formula, method, remark, result
GaN(000-1)/LaSe interface, r²SCAN with HSE06 band edges, this method failed its lab check, electron barrier 1.17 eV; hole barrier 1.98 eV
BeTe(110)/Nb4N5 interface, r²SCAN with HSE06 band edges, this method failed its lab check, electron barrier 2.01 eV; hole barrier 0.40 eV
6H-SiC(0001)/Ir2P interface, r²SCAN with HSE06 band edges, this method failed its lab check, electron barrier 1.69 eV; hole barrier 1.22 eV
Zr(0001) in contact with fluorite-type SrF2(110), r²SCAN+rVV10 with HSE06 band edges, -, electron barrier 2.26 eV
CoPt(101)/SiC2N4(111), r²SCAN+rVV10 with HSE06 band edges, this method failed a lab check: a barrier's change between two metals on one substrate, electron barrier 2.91 eV; hole barrier 2.66 eV
AlP(001)/Hf5Ge3 interface, r²SCAN with HSE06 band edges, this method failed its lab check, electron barrier 0.50 eV; hole barrier 1.76 eV
"Si(100)/Hf5Si3 interface, with interfacial B", r²SCAN with HSE06 band edges, this method failed its lab check, electron barrier 0.26 eV; hole barrier 0.85 eV
AlAs(001)/Pt3Sn interface, r²SCAN with HSE06 band edges, this method failed its lab check, electron barrier 1.01 eV; hole barrier 0.99 eV
"Ti5Si3 on Si(001), with segregated Pt", r²SCAN with HSE06 band edges, this method failed its lab check, electron barrier 0.54 eV; hole barrier 0.58 eV
GaSb(110)/HfC interface, r²SCAN with HSE06 band edges, this method failed a lab check: a barrier's change between two contacts on one III–V crystal; this method failed a lab check: a barrier's change between two nitrides or other such compounds on Si or Ge, electron barrier 0.66 eV; hole barrier -0.13 eV
Pd2Si(10-10)/YVO4(100), r²SCAN+rVV10 with HSE06 band edges, this method failed a lab check: a barrier's change between two metals on one substrate, electron barrier 0.33 eV; hole barrier 4.13 eV
Ni3Ge(100)/Cu2CdGeSe4(001), r²SCAN+rVV10 with HSE06 band edges, this method failed a lab check: a barrier's change between two metals on one substrate, electron barrier 0.15 eV; hole barrier 0.68 eV
InAlP2(110)/Er interface, r²SCAN with HSE06 band edges, this method failed a lab check: a barrier's change between two contacts on one III–V crystal; this method failed a lab check: a barrier's change between two nitrides or other such compounds on Si or Ge; 4f levels left out, electron barrier 1.04 eV; hole barrier 1.20 eV
hexagonal La(0001)/Si2N2O(010), r²SCAN+rVV10 with HSE06 band edges, this method failed a lab check: a barrier's change between two metals on one substrate, electron barrier 3.01 eV; hole barrier 3.65 eV
Ag(001) in contact with ZrO2(001) (tetragonal zirconia type), r²SCAN+rVV10 with HSE06 band edges, -, electron barrier 0.98 eV
Hf(0001) on BN(110) (zinc blende structure), r²SCAN+rVV10 with HSE06 band edges, -, electron barrier 3.07 eV